DFT results

crystal, symmetry, method, result
Ca2BeP2, Ibam, r²SCAN+rVV10, mean atomic volume 20 Å3/atom
Sr4Sb6O19, I4_1/amd, DFT (r2SCAN), calculated bandgap energy 2.0 eV
CuGeAsTe, R3m, r²SCAN+rVV10, net magnetization 0.0 μ_B/atom
La2Al2Si2As, R-3m, r²SCAN+rVV10, mean atomic volume 24 Å3/atom
Ti4Cd2C3, P-3m1, DFT (r2SCAN), formation energy per atom -0.8 eV per atom
Mo16Ga7B16, Pmm2, revTPSS, mean atomic volume 11 Å3/atom
(0001)-oriented B2C3N6 surface, R-3c, DFT (r2SCAN), VBM depth below vacuum 6.7 eV
Na3Zn2SbO6, C2/m, DFT (r2SCAN), shallow-donor binding energy in the hydrogenic effective-mass approximation 61.86 meV; a_B* of a hydrogen-like donor 11.5 Å; total (electronic + ionic) dielectric constant ε_0 for screening of a point charge 10.1